Calculated properties

LAK on r2SCAN geometries gives a Ga atom (bonded to 4 O; 3.79 Å from the defect) at an O vacancy (charge 0; the missing O was bonded to 3 Ga; nearest metals Ga at 1.5 Å, Ga at 1.9 Å, Ga at 2.2 Å, Ga at 3.1 Å and Zn at 3.4 Å) in non-crystalline Ga-Zn oxide of metal composition Ga:Zn = 2:1 (remark: such values missed their lab check; a learned potential made the glass; includes a lasting rearrangement of the glass) a ⁷¹Ga C_Q of 7.4 MHz.
r²SCAN predicts that a Ga atom (bonded to 4 O and 1 H; to 4 O without the defect; 1.74 Å from the defect) at interstitial H (charge -1; as H on metal; nearest metals Zn at 1.7 Å, Ga at 1.7 Å, Zn at 2.5 Å, Zn at 2.9 Å and Zn at 3.1 Å) in amorphous In-Ga-Zn oxide (In:Ga:Zn = 1:3:6) (remark: such values missed their lab check; a learned potential made the glass; usually not the lowest form at this charge) has a ⁷¹Ga C_Q of 15.6 MHz and an electric field gradient asymmetry parameter of 0.86.
HSE06 on r2SCAN geometries gives a Ga atom (bonded to 5 O; 3.73 Å from the defect) at interstitial H (charge -1; as a hydroxyl; nearest metals Ga at 2.3 Å, In at 2.5 Å, In at 2.5 Å, In at 2.8 Å and Ga at 3.1 Å) in non-crystalline In-Ga oxide of metal composition In:Ga = 1:2 (remark: such values missed their lab check; a learned potential made the glass; metals trap two of the electrons, and in HSE06 such forms are almost never as stable as charge +1; includes a lasting rearrangement of the glass) a ⁷¹Ga C_Q of -21.3 MHz.
LAK on r2SCAN geometries gives a Ga atom (bonded to 5 O; 3.64 Å from the defect) at an O vacancy with one H 2.9 Å away (charge -1; as H on metal; the missing O was bonded to 1 In and 2 Ga; the metals nearest to the vacant site are Ga at 1.4 Å, Ga at 1.6 Å, In at 2.2 Å, Ga at 2.8 Å and Ga at 3.5 Å) in amorphous indium gallium zinc oxide with an atomic ratio of In:Ga:Zn = 2:3:1 (remark: such values missed their lab check; a learned potential made the glass; metals trap two of the electrons, and in HSE06 such forms are almost never as stable as charge +1) a ⁷¹Ga C_Q of -15.0 MHz.